| Formula | Space group | Case | Method | Remark | Electron affinity (EA) [eV] | observed |
|---|---|---|---|---|---|---|
| (110) AlSb surface | F-43m, cubic | thickness t = 17.4 Å | DFT-LDA | - | 4.42 | electron affinity = 3.65 eV (single crystal, (110) face, photoelectric threshold minus gap) |
| Sn3GeO4 | I4mm, tetragonal | free-standing 2D crystal, 2 monolayers | rev-vdW-DF2 | doubtful | 3.44 | - |
| GeSb2S2Te2 | R3m, rhombohedral | free-standing 2D crystal, 1-layer | rVV10 | doubtful | 6.03 | - |
| Sn2GeZnO4 | Pm | sheet, 2 layers | MS2 | doubtful | 2.84 | - |
| SnGeSe2 | Pmc21, orthorhombic | free-standing 2D crystal, 1-layer | rev-vdW-DF2 | doubtful | 3.85 | - |
| α-quartz SiO2 | P3121 | (10-10) surface, 10.0 Å film | r2SCAN meta-GGA | - | 3.86 | SiO2 (amorphous): electron affinity = 0.9 eV (298 K) |
| (110) Ge2N2O surface | Cmc21, orthorhombic | thickness t = 14.8 Å | HSE06@PBE | - | 4.12 | - |
| (11-20) Al2Ga2As3Sb surface | R3m, rhombohedral | thickness t = 4.2 Å | DFT (PBE) | - | 3.67 | - |
| MgTe | P63mc | (10-10) surface, 4.0 Å film | PBE0@PBE | - | 2.44 | - |
| (10-10) wurtzite LiCl surface | - | thickness t = 3.4 Å | r2SCAN meta-GGA | - | 1.16 | - |
| PtPd2SeS5 | - | free-standing 2D crystal | r2SCAN meta-GGA | doubtful | 5.09 | - |
| chalcopyrite ZnSiP2 | I-42d | (110) surface, 3.8 Å film | DFT (PBE) | - | 4.32 | - |
| (100) tetragonal HfO2 surface | - | thickness t = 7.1 Å | r2SCAN meta-GGA | - | 1.78 | HfO2 (phase not stated): electron affinity = 2.7 eV |
| Bi3SbTe6 | Cm, monoclinic | free-standing 2D crystal, 2 monolayers | PBE+D3(BJ) | doubtful | 4.36 | - |
| Li4NH | - | (001) thin film, around 10 angstroms thick, outermost lithium swapped out for copper | DFT (PBEsol) | - | 4.03 | - |
| (11-20) GaIn2As3 surface | P3m1, trigonal | thickness t = 8.5 Å | r2SCAN meta-GGA | - | 3.89 | - |
| MoPtS3Se | Pm | sheet, 3 layers | rVV10 | doubtful | 5.53 | - |
| (0001) beta-Sn3N4 surface | - | thickness t = 5.2 Å | r2SCAN meta-GGA | - | 5.73 | - |
| (11-20) YRbS2 surface | R-3m, rhombohedral | thickness t = 6.1 Å | DFT (PBEsol) | - | 2.30 | - |
| (311) antifluorite Na2Te surface | - | thickness t = 8.7 Å | DFT (PBEsol) | - | 2.54 | - |
| (10-10) wurtzite ZnO surface | - | thickness t = 8.5 Å | DFT (PBE) | - | 4.80 | electron affinity = 4.6 eV (single crystal, (10-10) face, sputtered and annealed, extrapolated to time zero after annealing, ARUPS) |
| (100) Hf3ZrO8 surface | Cmmm, orthorhombic | thickness t = 10.3 Å | revPBE | - | 4.08 | - |
| (11-20) AlInCu2O4 surface | P-3m1, trigonal | thickness t = 7.7 Å | DFT (PBEsol) | - | 4.22 | - |
| rutile TiO2 | P42/mnm | (001) surface, 4.5 Å film | DFT (PBE) | - | 4.04 | TiO2 (rutile, P42/mnm): electron affinity = 3.9 eV (approximate) |